First-principles data

r²SCAN+rVV10 run on adsorbate-free Si(100) reconstructed p(2×2) with buckled dimers, reaction AlMe2(OiPr) → AlMe(OiPr)* + Me* (dissociative adsorption), 1.18 nm² cell finished: Al-Si bond length of the newly formed bond in the product = 2.38 angstrom, C-Si bond length of the newly formed bond in the product = 1.89 angstrom